PdPTe [Cm], uniaxial [100] strain of +1%; MACE-MPA-0 (machine-learned potential) (remark: doubtful: it relaxed to a cell whose proportions differ from the given one's by over 8%); strain energy: 0.221 meV/atom; uniaxial stress (+ tensile, − compressive): 0.349 GPa
ordered InP0.2As0.8 [I-4m2], uniaxial [110] strain of +1.5%; LDA; strain energy: 0.977 meV/atom; uniaxial stress (+ tensile, − compressive): 0.796 GPa